First-principles data

Q: What does rev-vdW-DF2 give for CH3CHOH on Cp-precovered Rh(111) (1.9 Cp/nm²) (lateral cell area: 1.57 nm²) (remark: this method missed its lab check on clean surfaces)?
A: The formation energy (against CH4(g), H2O(g) and H2(g)) is 1.42 eV.